DFT results

Formula & Space group & Theory & net magnetic moment μ [μB/atom] \\
\hline
Ti$_4$AuInC$_2$ & P$\bar{6}$m2, hexagonal & DFT (r2SCAN) & 0.06 \\